Computed values

1. trigonal NaTl3Mn2Br9 in P-3m1: r2SCAN+U+rVV10 free-carrier plasma frequency 0.88 eV, root-mean-square Fermi velocity 2.83 ×10⁵ m/s, ρλ 183 ×10⁻¹⁶ Ω m², plasma frequency along the direction where it is lowest 0.59 eV, largest principal value of ω_p 1.00 eV, ρλ along the most favorable axis 147 ×10⁻¹⁶ Ω m²
2. trigonal MnFeGe in P-3m1: DFT-r2SCAN free-carrier plasma frequency 4.05 eV, root-mean-square Fermi velocity 3.81 ×10⁵ m/s, ρλ 12.5 ×10⁻¹⁶ Ω m², plasma frequency along the direction where it is lowest 3.29 eV, largest principal value of ω_p 4.38 eV, ρλ along the most favorable axis 10.7 ×10⁻¹⁶ Ω m²
3. orthorhombic RhPd3Sn2 in Pmc2_1: DFT-r2SCAN free-carrier plasma frequency 3.16 eV, root-mean-square Fermi velocity 4.99 ×10⁵ m/s, ρλ 26.2 ×10⁻¹⁶ Ω m², plasma frequency along the direction where it is lowest 2.54 eV, largest principal value of ω_p 3.96 eV, ρλ along the most favorable axis 16.7 ×10⁻¹⁶ Ω m²
4. monoclinic NaGe6As6 in C2/m: DFT-r2SCAN free-carrier plasma frequency 2.50 eV, root-mean-square Fermi velocity 4.35 ×10⁵ m/s, ρλ 37.0 ×10⁻¹⁶ Ω m², plasma frequency along the direction where it is lowest 1.72 eV, largest principal value of ω_p 3.28 eV, ρλ along the most favorable axis 23.0 ×10⁻¹⁶ Ω m²
5. tetragonal Ag3TiS4 in I-42m: DFT-r2SCAN free-carrier plasma frequency 1.60 eV, root-mean-square Fermi velocity 1.72 ×10⁵ m/s, ρλ 34.6 ×10⁻¹⁶ Ω m², plasma frequency along the direction where it is lowest 1.07 eV, largest principal value of ω_p 1.80 eV, ρλ along the most favorable axis 27.8 ×10⁻¹⁶ Ω m²
6. Fe2AsTe3 in Pm: DFT-r2SCAN free-carrier plasma frequency 1.85 eV, root-mean-square Fermi velocity 3.89 ×10⁵ m/s, ρλ 58.5 ×10⁻¹⁶ Ω m², plasma frequency along the direction where it is lowest 1.29 eV, largest principal value of ω_p 2.30 eV, ρλ along the most favorable axis 40.4 ×10⁻¹⁶ Ω m²
7. tetragonal Ca2NiRh3Sb4 in P-4m2: DFT-r2SCAN free-carrier plasma frequency 4.25 eV, root-mean-square Fermi velocity 5.18 ×10⁵ m/s, ρλ 15.0 ×10⁻¹⁶ Ω m², plasma frequency along the direction where it is lowest 2.93 eV, largest principal value of ω_p 4.78 eV, ρλ along the most favorable axis 11.5 ×10⁻¹⁶ Ω m²
8. triclinic Fe4Ni5Pt3 in P-1: DFT-r2SCAN free-carrier plasma frequency 4.74 eV, root-mean-square Fermi velocity 3.77 ×10⁵ m/s, ρλ 12.2 ×10⁻¹⁶ Ω m², plasma frequency along the direction where it is lowest 4.41 eV, largest principal value of ω_p 5.09 eV, ρλ along the most favorable axis 10.6 ×10⁻¹⁶ Ω m²
9. hexagonal Cu5Zn in P-62m: DFT-r2SCAN free-carrier plasma frequency 8.49 eV, root-mean-square Fermi velocity 11.0 ×10⁵ m/s, ρλ 7.67 ×10⁻¹⁶ Ω m², plasma frequency along the direction where it is lowest 8.27 eV, largest principal value of ω_p 8.91 eV, ρλ along the most favorable axis 7.23 ×10⁻¹⁶ Ω m²
10. tetragonal MnPd4Zn5 in P4/mmm: DFT-r2SCAN free-carrier plasma frequency 4.95 eV, root-mean-square Fermi velocity 6.01 ×10⁵ m/s, ρλ 12.7 ×10⁻¹⁶ Ω m², plasma frequency along the direction where it is lowest 3.60 eV, largest principal value of ω_p 5.51 eV, ρλ along the most favorable axis 10.3 ×10⁻¹⁶ Ω m²
11. tetragonal LaNiAuGe2 in P4/nmm: DFT-r2SCAN free-carrier plasma frequency 4.67 eV, root-mean-square Fermi velocity 6.56 ×10⁵ m/s, ρλ 15.6 ×10⁻¹⁶ Ω m², plasma frequency along the direction where it is lowest 3.46 eV, largest principal value of ω_p 5.17 eV, ρλ along the most favorable axis 12.8 ×10⁻¹⁶ Ω m²
12. Ti5PdZn4 in Pmmm: DFT-r2SCAN free-carrier plasma frequency 3.57 eV, root-mean-square Fermi velocity 3.65 ×10⁵ m/s, ρλ 15.1 ×10⁻¹⁶ Ω m², plasma frequency along the direction where it is lowest 3.25 eV, largest principal value of ω_p 3.87 eV, ρλ along the most favorable axis 13.1 ×10⁻¹⁶ Ω m²